Computed values

## marcasite-type ruthenium diphosphide
HSE06 results
calculated band gap: 1.06 eV
expt.: optical gap 1.0 eV (ceramic, 298 K, approximate, sintered, diffuse reflectance)

## orthorhombic CsAc2F7 (100) [No. 65], 3.9 Å thick layer
r2SCAN results
calculated band gap: 6.00 eV

## orthorhombic TlO4Cl (100) [No. 62], 9.3 Å thick layer
LDA results
calculated band gap: 4.45 eV

## tetragonal MgTaPt2 (110) [No. 123], 6.1 Å thick layer
r2SCAN+SOC results
calculated band gap: 0.00 eV

## rhombohedral MgRh4Zn3 [No. 166]
LDA results
calculated band gap: 0.00 eV

## rhombohedral RbYIn2I6 [No. 146]
DD-RSH-CAM results
calculated band gap: 3.82 eV

## CaBiO2I [I4mm]
HISS+SOC results
calculated band gap: 2.72 eV

## monoclinic Ca5ZnO6 (010) [No. 12], 5.0 Å thick layer
r2SCAN+D3(BJ) results
calculated band gap: 1.52 eV

## In2Al3PAs4 [Cm]
HSE06 results
calculated band gap: 1.80 eV

## monoclinic Nb2CoSi2 (010) [No. 12], 5.5 Å thick layer
HSE12s results
calculated band gap: 0.00 eV

## orthorhombic Ta2Ru2GaAl [No. 38]
HSE06 results
calculated band gap: 0.00 eV

## monoclinic K2TiBr4I2 (001) [No. 12], 12.5 Å thick layer
HSE06 results
calculated band gap: 2.44 eV

## tetragonal Ta2RuNiSn2 [No. 122]
HSE06 results
calculated band gap: 0.66 eV

## tetragonal Hf5C4N (001) [No. 87], 9.2 Å thick layer
HSE03 results
calculated band gap: 0.00 eV

## Hf2InN [R3m], (11-20) surface, 8.0 Å film
HSE06 results
calculated band gap: 0.00 eV

## hexagonal K6AsBi (11-20) [No. 187], 8.9 Å thick layer
HISS results
calculated band gap: 0.18 eV

## monoclinic Hf2Te (100) [No. 12], 22.6 Å thick layer
HSE06 results
calculated band gap: 0.00 eV

## monoclinic Cr2Rh3Pt4 (100) [No. 12], 8.1 Å thick layer
vdW-DF-cx results
remark: not the ground state; doubtful
calculated band gap: 0.00 eV

## cubic CaLaInGa (110) [No. 216], 5.3 Å thick layer
PBEsol results
calculated band gap: 0.00 eV

## monoclinic PbSn5Te6 (010) [No. 12], 13.4 Å thick layer
r2SCAN results
calculated band gap: 0.62 eV

## rhombohedral Sr2AsI (11-20) [No. 166], 18.2 Å thick layer
HSE06 results
calculated band gap: 1.74 eV

## orthorhombic Au3Cu [No. 65]
PBEsol results
calculated band gap: 0.00 eV
expt.: Au3Cu (ordered L1_2, Pm-3m): band gap 0 eV (metallic, no gap)

## Hf2Ni2Ga, (101)-oriented film, thickness ≈ 12 Å, indices referred to the ordered cell
HSEsol results
calculated band gap: 0.00 eV

## orthorhombic Hf6CoPd2 [No. 38]
HSEsol results
calculated band gap: 0.00 eV

## cubic neptunium monoselenide [No. 225]
HSE06 results
calculated band gap: 0.00 eV

## monoclinic chromium tetraphosphide [No. 15]
PBEsol results
calculated band gap: 0.00 eV

## orthorhombic LaLu2NbO7 [No. 63]
HSE06 results
calculated band gap: 4.52 eV

## monoclinic Cr8C7P [No. 5]
mBEEF results
calculated band gap: 0.00 eV

## Mn [Pm-3n]
PBEsol+DMFT results
calculated band gap: 0.00 eV
expt.: Mn (phase not stated): band gap 0 eV (a metal, no gap)

## monoclinic PtSn2 (010) [No. 14], 6.6 Å thick layer
HISS results
calculated band gap: 0.00 eV

## tetragonal YBiSe (100) [No. 129], 4.2 Å thick layer
PBEsol results
calculated band gap: 0.80 eV

## VRh2, (100)-oriented film, with a thickness of about 10 Å
r2SCAN results
calculated band gap: 0.00 eV